Calculations on Ni$_{9}$Pt$_{2}$Mn (space group P4/mmm) with PBEsol yield an electronic density of states near the Fermi level (within about 0.4 eV) of 1.353 states/eV per atom, a degree of spin polarisation around E$_{F}$ of -44.67 % and a maximum atom-resolved spin moment of 3.250 μ_B.

With PBEsol, we obtain for NaMg$_{4}$Sc (space group F$\bar{4}$3m) (+2.4% uniaxial deformation along [111]) a volume of 25 Å³ per atom.

Calculations on Al$_{4}$B$_{4}$N$_{4}$As$_{3}$P (space group P$\bar{6}$m2) (+3% biaxial strain parallel to (0001)) with PBE+D3(BJ) yield a ΔE vs. the undeformed cell of 42.96 meV per atom and a mean in-plane stress σ$_{∥}$ (positive = tensile) of 14.56 GPa.

Calculations on MgInAlO$_{4}$ (space group R3m) (at p = 2 GPa) with PBEsol yield a calculated bandgap of 2.7 eV.

Calculations on ZrO$_{2}$ (space group Fm$\bar{3}$m) (fixed CeO$_{2}$ cell) with PBE yield a min. optical phonon freq. at Γ (imag. as negative) of -177.4 cm⁻¹.

Calculations on Ti3SiO8 (space group C2/m) (-2% biaxial strain in the (001) plane) with GW (G0W0 from PBE) yield a calculated E$_{g}$^dir of 3.143 eV.

With PET-OMAD-S (machine-learned potential), we obtain for defect chalcopyrite ZnGa$_{2}$S$_{4}$ (space group I$\bar{4}$) (-0.5% uniaxial deformation along [100]) a ΔE vs. the undeformed cell of 0.074 meV per atom and an axial stress under uniaxial loading (tensile positive) of -0.237 GPa.

With PET-OMAD-S (machine-learned potential), we obtain for Au$_{4}$Ag (space group C2/m) a heat of formation of 0.0 eV per atom.

Calculations on ZrSi$_{5}$C$_{6}$ (space group P3m1) with HSE06@PBE yield a calculated E$_{g}$^dir of 1.467 eV.

Calculations on TiFeH2 (space group Cmmm) (-0.8% biaxial strain in the (001) plane) with PBE yield a net magnetization of 0.0 μ_B/atom.

With HSE06@PBE, we obtain for a sheet of PtSSe (+2.4% biaxial strain in its plane) (remark: doubtful) an electron affinity χ of 4.5 eV.

Calculations on MgFeNi2B2 (space group C222) with PBE yield a length of lattice vector a of 4.904 Å, a b-axis lattice constant of 8.522 Å and a cell parameter along the c axis of 8.745 Å.